Simulation summary

According to DFT (LDA), TaVW4Mo2 (P-4m2) has a near-Fermi-level density of states (DOS, window half-width ≈ 0.4 eV) of 0.468 states/eV per atom.
At the r2SCAN+D3(BJ) level, the (100) RbLiZnO2 surface (I-4m2) (3.5-Å-thick slab) shows an EA of 1.69 eV.